| Compound | System | Functional | Isotropic ¹³C hyperfine coupling a [MHz] | Axial ¹³C hyperfine coupling b (A∥ = a + 2b) [MHz] | Net spin on the atom (in its Voronoi cell) [electrons] |
|---|---|---|---|---|---|
| cubic diamond (C) | S_C, charge +1, spin 1/2, about C3v symmetry, nucleus: C with 3 C at 1.52 to 1.54 Å and 1 S at 1.69 Å, 1.69 Å from the atom with the most spin, mean of 3 alike | PBEsol on HSE06 geometries | 51.4 | 4.81 | 0.051 |